Simulation summary

surface-hydroxylated m-HfO2(001) (7.6 OH_br/nm²), surface O atom (bonded to 2 Hf, and to Mg of the adsorbate; 0.7 Å below the adsorbate-free surface's top heavy atom; one of 2 alike) beside the adsorbed product of the step O-H* + MgCp2 → O-Mg(C5H5)* + CpH, coverage = 0.95/nm2 by r2SCAN on r2SCAN+rVV10 geometries (remark: the product may have lower forms) → atoms-in-molecules (AIM) charge on O in the ground state -1.38 e, Bader charge of O with the core hole (hole charge included) -0.82 e, initial-state O 1s CLS range over like atoms (max − min) 0.25 eV
(101)-oriented α-cristobalite SiO2 with a single-silanol surface concentration of 4.9 × 10¹⁴ cm⁻², O atom (in C3H7O2V; bonded to V) of the adsorbed product of the step O-VO(OiPr)2* + H → O-VO(OiPr)* + iPrOH (earlier: VO(OiPr)3 binds at O-H and loses OiPr as iPrOH), coverage = 0.61/nm2 by r2SCAN on r2SCAN+rVV10 geometries (remark: the product may have lower forms) → atoms-in-molecules (AIM) charge on O in the ground state -0.82 e, Bader charge of O with the core hole (hole charge included) -0.49 e, ground-state spin moment on the oxygen atom -0.11 Bohr magnetons, on-site spin magnetic moment μ_s of O (XPS final state, with core hole) -0.03 Bohr magnetons, adsorbate Bader electron gain in the core-hole state (overstates charge transfer) 0.30